At the r2SCAN with the gap of HSE06, with independent particles level, Ca3Al2Sb4 [C2/c] shows a k (film, λ = 365 nm) of 2.27 and a thin-film refractive index (n) at λ = 365 nm of 3.82.
At the r2SCAN with the gap of HSE06, with independent particles level, Hf2Pt2InSb [I-42d] shows a k (film, λ = 365 nm) of 2.88 and a thin-film refractive index (n) at λ = 365 nm of 3.80.
According to r2SCAN+rVV10, with independent particles, ReIr2 [#194] has a k (film, λ = 365 nm) of 4.30 and a thin-film refractive index (n) at λ = 365 nm of 3.28.
According to r2SCAN, with independent particles, CsBa2Pd2Si15 [I-4m2] has a k (film, λ = 365 nm) of 2.72 and a thin-film refractive index (n) at λ = 365 nm of 3.64.
According to r2SCAN, with independent particles, Mo3O8 [Cmmm] has a k (film, λ = 365 nm) of 0.76 and a thin-film refractive index (n) at λ = 365 nm of 2.80.
According to r2SCAN, with independent particles, CuCr5S8 [#216] has a k (film, λ = 365 nm) of 1.59 and a thin-film refractive index (n) at λ = 365 nm of 2.71.
According to r2SCAN with the gap of HSE06, with independent particles, DySb3Se6 [#11] has a k (film, λ = 365 nm) of 2.76 and a thin-film refractive index (n) at λ = 365 nm of 3.56.
At the r2SCAN, with independent particles level, Ba3LaPd3Si20 [#223] shows a k (film, λ = 365 nm) of 2.89 and a thin-film refractive index (n) at λ = 365 nm of 3.26.
According to r2SCAN, with independent particles, anti-rutile dititanium nitride has a k (film, λ = 365 nm) of 2.34 and a thin-film refractive index (n) at λ = 365 nm of 2.26.
According to r2SCAN, with independent particles, CrB4 [Pnnm] has a k (film, λ = 365 nm) of 2.45 and a thin-film refractive index (n) at λ = 365 nm of 2.96.
At the r2SCAN, with independent particles level, TiWSi4 [#22] shows a k (film, λ = 365 nm) of 2.32 and a thin-film refractive index (n) at λ = 365 nm of 3.91.
At the r2SCAN with the gap of HSE06, with independent particles level, bismuth oxyselenide [#139] shows a k (film, λ = 365 nm) of 1.37 and a thin-film refractive index (n) at λ = 365 nm of 4.10.
At the r2SCAN+rVV10, with independent particles level, Re2Os [P63/mmc] shows a k (film, λ = 365 nm) of 3.76 and a thin-film refractive index (n) at λ = 365 nm of 3.32.
At the r2SCAN, with independent particles level, HfAsTe [#71] shows a k (film, λ = 365 nm) of 2.00 and a thin-film refractive index (n) at λ = 365 nm of 3.55.
According to r2SCAN+rVV10 with the gap of HSE06, with independent particles, Sb4TeSe5 [#11] has a k (film, λ = 365 nm) of 3.41 and a thin-film refractive index (n) at λ = 365 nm of 3.31.
At the r2SCAN with the gap of HSE06, with independent particles level, CoRuBe8AlSi [R3m] shows a k (film, λ = 365 nm) of 2.19 and a thin-film refractive index (n) at λ = 365 nm of 3.90.